Computed values

r²SCAN+U gives Fe2TiO6 (space group P312, #149) an E_form of -1.87 eV per atom.